BaSrCdBr6 (space group Imm2) / vdW-DF2 / m_e*: 0.45 m_e
Ag4C2SO5 (space group Pm) / HSEsol / m_e*: 0.89 m_e
SrSnN2 (space group I-42d) / r²SCAN / m_e*: 0.25 m_e
ScSb3Se4Te2 (space group Cm) / mTASK / m_e*: 0.34 m_e
MgCd2SSe2 (space group Immm) / LAK (remark: doubtful) / m_e*: 0.25 m_e
SbScSe2Te (space group Cm) / r²SCAN+D3(BJ) / m_e*: 0.61 m_e
CdSbBr (space group P21/m) / optB88-vdW / m_e*: 0.17 m_e
K3Ag3BiP (space group R3m) / vdW-DF3-opt2 (remark: doubtful) / m_e*: 0.26 m_e
Na2YBiO4 (space group P2/m) / HSE12 / m_e*: 0.47 m_e
ZrPt2S6 (space group C2/m) / r²SCAN+D3(BJ) (remark: doubtful) / m_e*: 0.81 m_e
RbKCaH4 (space group I4mm) / HSE06 / m_e*: 0.78 m_e
Sn2HfSiO8 (space group Cmmm) / r²SCAN / m_e*: 0.32 m_e
Cs4TeHI (space group I4mm) / rev-vdW-DF2 / m_e*: 0.35 m_e
Pb2HfOS3 (space group Immm) / LAK / m_e*: 0.27 m_e
Cd2Mg2STe3 (space group P3m1) / PBEsol / m_e*: 0.14 m_e
RbN3 (space group R-3m) / PBEsol / m_e*: 0.97 m_e